Calculated properties

[r²SCAN+rVV10] Mo on the Si site at the coincidence interface between the (110) face of tetragonal MoSi2 and two graphene layers, 1 antisite per 0.71 nm² of interface, 4:13 coincidence of surface cells, twist angle 13.9°, in-plane strains of 2.1% and 1.8% in graphene (remark: the same calculation in r2SCAN missed its lab check; an idealized interface, with no sites tried inside the graphene): Rice-Wang change in the work of separation per antisite atom (negative if embrittling) (antisite atom on the graphene fracture surface) = 6.25 eV, change in the work of separation per area (antisite atom on the graphene fracture surface) = 1.42 J/m²